{"compound": "In4O7Rb2", "space_group": "P-31m, No. 162", "experimental value": "density = 6.04 g/cm³ (directly measured density)", "method": "DFT (r2SCAN)", "volumetric mass density [g/cm^3]": 6.05, "energy relative to the most stable decomposition products [meV per atom]": 13, "E_coh [eV/atom]": 4.15}
{"compound": "Cd13Cs", "space_group": "Fm-3c, No. 226", "method": "DFT (r2SCAN)", "volumetric mass density [g/cm^3]": 7.82, "energy relative to the most stable decomposition products [meV per atom]": -27, "E_coh [eV/atom]": 1.13, "electronic DOS g(EF) [per eV per atom]": 0.21}
{"compound": "Ru4SbTi3", "space_group": "Im-3m, No. 229", "method": "DFT (r2SCAN)", "volumetric mass density [g/cm^3]": 9.37, "E_coh [eV/atom]": 5.87, "electronic DOS g(EF) [per eV per atom]": 0.706}
{"compound": "CdZnSe2", "space_group": "P3m1", "method": "r²SCAN+rVV10", "volumetric mass density [g/cm^3]": 5.50, "E_coh [eV/atom]": 2.85}